Be2HgSnTe4 (P3m1); PBEsol; formation energy -0.13 eV per atom
tetragonal Bi$_2$GaAu$_3$ (I4/mmm), on the lattice of Au3SnBi2; r²SCAN; lowest optical phonon at the zone centre (negative if imaginary) -32.50 cm⁻¹
rhombohedral BiLaBa$_2$O$_6$ (R$\bar{3}$); TM; mean electron effective mass 0.53 electron masses
trigonal AlIn$_2$P$_3$ (P$\bar{3}$m1), -1% biaxial strain in the (0001) plane; r²SCAN; volume 18.9 Å³ per atom